{"compound": "Hf4C3", "space_group": "R-3m", "system": "(10-11) surface, 8.5 Å film", "method": "r2SCAN", "work function φ [eV]": 4.28}
{"compound": "tetragonal Ag1 Cu2 Mg1", "space_group": "I4/mmm", "system": "(1 0 0) slab, slab thickness = 5.8 Å", "method": "PBEsol", "remark": "doubtful: the k-mesh, or the interpolation on it, may be too coarse", "work function φ [eV]": 4.16}
{"compound": "Ni1 Pd1 Ta1 Te3", "system": "sheet", "method": "HSE06", "work function φ [eV]": 4.81}
{"compound": "MgZrSb2", "space_group": "P-3m1", "system": "(10-10) surface, 14.1 Å film", "method": "optB86b-vdW", "work function φ [eV]": 4.86}
{"compound": "Cu1 Sn2", "system": "(001) film, with a thickness of about 12 Å", "method": "LDA", "work function φ [eV]": 4.54}
{"compound": "tetragonal Ba2 Co1 N2", "space_group": "I4/mmm", "system": "(0 0 1) slab, slab thickness = 19.0 Å", "method": "LDA", "work function φ [eV]": 1.65}
{"compound": "LaRuIn4", "space_group": "Pmma", "system": "(001) surface, 7.4 Å film", "method": "PBEsol", "work function φ [eV]": 3.51}
{"compound": "As4 Nb5 Pd4", "system": "(110) film, approximately 7 Å thick, with Pt on the outermost Pd sites", "method": "optB88-vdW", "work function φ [eV]": 4.76}